Simulation summary

At the r2SCAN level, Rh₅Cu₂GaB₂ (P4/mbm) shows a plasma frequency of 4.24 eV, a Fermi-surface rms average of vF of 4.13 ×10⁵ m/s, a product of resistivity and mean free path of 12.3 ×10⁻¹⁶ Ω m², a lowest plasma frequency ωp of 2.90 eV, a largest intraband plasma frequency of 6.08 eV and a ρλ along the most favorable axis of 6.21 ×10⁻¹⁶ Ω m².

At the r2SCAN level, SrCaGa (Pnma) shows a modulus of the calcium nuclear quadrupole coupling e²Qq/h of 0.346 MHz, a frequency of the uppermost Ca NQR line of 0.070 MHz, a zz component of the Ga electric-field-gradient tensor in its principal axis system of -2.51 ×10²¹ V/m², an EFG asymmetry (Ga) of 0.12, a modulus of the gallium nuclear quadrupole coupling e²Qq/h of 10.4 MHz and a frequency of the uppermost Ga NQR line of 5.19 MHz.